[PBEsol] tetragonal CrPd8 in I4/mmm, (100) face, 12.3 Å film (remark: not the ground state): nearest-neighbor distance averaged over all atoms = 2.673 Å, slab thickness d between the centres of the outermost atoms = 10.80 Å, minimum interatomic distance = 2.635 Å